With r2SCAN on r2SCAN+rVV10 geometries, we obtain for a C atom (in C2H6N; bonded to 3 H and N; one of 2 alike) of the adsorbed product of the step Ti(NMe2)4 → Ti(NMe2)3* + NMe2* on bare Pd(111) surface (coverage 0.95 per nm²) (remark: the product may have lower forms) a ground-state partial charge on C from Bader analysis of 0.29 e, an atoms-in-molecules (AIM) charge on C with the core vacancy present and its charge counted of -0.75 e, an adsorbate Bader electron gain in the core-hole state (overstates charge transfer) of 0.67 and a peak-to-peak variation of the initial-state carbon 1s shift among like atoms of 0.06 eV.
With r2SCAN on r2SCAN+rVV10 geometries, we obtain for a C atom (bonded to 3 H and N; one of 6 alike) of intact adsorbed Al(NMe2)3 on hydroxylated monoclinic HfO$_2$($\bar{1}$11) surface (2.3 terminal OH/nm², 2.3 bridging OH/nm²) (coverage 0.76 per nm²) a ground-state partial charge on C from Bader analysis of 0.24 e, an atoms-in-molecules (AIM) charge on C with the core vacancy present and its charge counted of -0.82 e, an adsorbate Bader electron gain in the core-hole state (overstates charge transfer) of 0.14 and a peak-to-peak variation of the initial-state carbon 1s shift among like atoms of 0.37 eV.